First-principles data

- TiAl3(001) (I4/mmm)/AlGaAs2(100) (P-4m2) [zincblende (110)] stack: r2SCAN+rVV10 (remark: this method failed a lab check: work of separation) work of separation W_sep 2.04 J/m^2
- V/InAlP2(110): r2SCAN meta-GGA interface energy per unit area 0.00 J/m^2
- Fm-3m TiN(100) on C2/m Zn2V2O7(021): r2SCAN+rVV10 with HSE06 band edges (remark: this method failed a lab check: a barrier's change between two metals on one substrate) n-type Schottky barrier height 0.26 eV, p-type Schottky barrier height 3.19 eV
- Ca(111)–HfC(001) interface: r2SCAN+rVV10 work of separation W_sep 1.63 J/m^2, Wad (capped at 2γ_metal) 1.12 J/m^2, θc 0 deg, interface spacing 2.46 angstrom
- TiAl2/Si(110): r2SCAN meta-GGA interface energy per unit area 0.89 J/m^2
- Rh(111)–diamond-type C(111) interface: r2SCAN+rVV10 interface spacing 1.93 angstrom
- Fm-3m PbSe(100) on Pnna GeAsSe(001): r2SCAN+rVV10 work of separation W_sep 0.31 J/m^2, shortest interatomic distance across the interface 3.38 angstrom, interface dipole Δ -0.06 eV
- RhF3(10-14) (R-3c)/La2SiO5(10-1) (P21/c) stack: r2SCAN+rVV10 work of separation W_sep 2.22 J/m^2, shortest interatomic distance across the interface 2.01 angstrom, interface dipole Δ 2.16 eV